{"formula": "gaseous TaCpCl4⁻", "case": "doublet, anion of: tetrachloro(cyclopentadienyl)tantalum", "xc": "ωB97X-D3(BJ)", "shortest Ta-C distance (center to ligand) [Å]": 2.315, "longest Ta-C distance (center to ligand) [Å]": 2.441, "Ta-Cl distance (center to ligand) [Å]": 2.424, "smallest Cl-Ta-Cl angle [degrees]": 83, "largest Cl-Ta-Cl angle [degrees]": 140, "smallest Cl-Ta-Cp angle [degrees]": 109}
{"formula": "gaseous Ta(allyl)Cl4", "case": "name: (allyl)tetrachlorotantalum", "xc": "ωB97X-D3(BJ)", "shortest Ta-C distance (center to ligand) [Å]": 2.193, "longest Ta-C distance (center to ligand) [Å]": 2.772, "shortest Ta-Cl distance (center to ligand) [Å]": 2.273, "longest Ta-Cl distance (center to ligand) [Å]": 2.329, "smallest Cl-Ta-Cl angle [degrees]": 91, "largest Cl-Ta-Cl angle [degrees]": 173}